Computed values

Ge3Si3N8 in C2, +1.6% biaxial strain in the (001) plane | PBE+D3(BJ) | calculated band gap 2.79 eV
In5AlP3As3 in P3m1 | DFT (PBEsol) | heat of formation -0.23 eV atom⁻¹